Task: estimate the DFT-PBEsol result for Br2Cs4FH (#10).
Answer: mean high-frequency relative permittivity 2.803 and isotropically averaged refractive index n(λ → ∞) 1.674

Q: What does DFT-PBEsol give for AlAs4BGa2 (#111) (remark: doubtful)?
A: The mean high-frequency relative permittivity is 12.91 and the isotropically averaged refractive index n(λ → ∞) is 3.593.

Task: estimate the N12 result for C3N6Y2 (#12) (-2.4% biaxial strain in the (001) plane).
Answer: mean high-frequency relative permittivity 4.513 and isotropically averaged refractive index n(λ → ∞) 2.124

Task: estimate the DFT-PBEsol result for Zn3CdO2S2 (C2) (remark: doubtful).
Answer: mean high-frequency relative permittivity 6.356 and isotropically averaged refractive index n(λ → ∞) 2.521

Task: estimate the DFT-r2SCAN result for CaI6Sr2 (#189).
Answer: mean high-frequency relative permittivity 4.343, isotropically averaged refractive index n(λ → ∞) 2.084 and refractive index difference ne − no -0.030

Q: What does DFT-r2SCAN give for LaYPd2O5 (Pm)?
A: The mean high-frequency relative permittivity is 6.568 and the isotropically averaged refractive index n(λ → ∞) is 2.563.

Q: What does r2SCAN+D4 give for ordered SrS0.2Se0.8 (#139) (at 3 GPa)?
A: The mean high-frequency relative permittivity is 4.728, the isotropically averaged refractive index n(λ → ∞) is 2.174 and the refractive index difference ne − no is -0.002.

Task: estimate the DFT-PBEsol result for RbScTe2 (#166) (remark: doubtful).
Answer: mean high-frequency relative permittivity 8.387 and isotropically averaged refractive index n(λ → ∞) 2.896

Q: What does r2SCAN+D3(BJ)-ATM give for O6S2Sr (#146)?
A: The mean high-frequency relative permittivity is 2.140, the isotropically averaged refractive index n(λ → ∞) is 1.463 and the refractive index difference ne − no is -0.017.

Task: estimate the DFT-PBEsol result for KO2Ta (#194) (remark: doubtful).
Answer: mean high-frequency relative permittivity 7.835 and isotropically averaged refractive index n(λ → ∞) 2.799

Task: estimate the DFT-r2SCAN result for S2SeTe3Zn6 (#8) (remark: doubtful).
Answer: mean high-frequency relative permittivity 6.926 and isotropically averaged refractive index n(λ → ∞) 2.632

Task: estimate the DFT-PBEsol result for Br5K2P (#107) (on the lattice of K2PCl5).
Answer: mean high-frequency relative permittivity 4.526, isotropically averaged refractive index n(λ → ∞) 2.127 and refractive index difference ne − no -0.312